DFT results

According to r²SCAN, a (210)-oriented surface of cubic Al₂AuLi [#225] has a surface energy γ of 0.59 J/m2.

According to r2SCAN+rVV10, a (221)-oriented surface of cubic F₃N [#198] has a surface energy γ of 0.06 J/m2.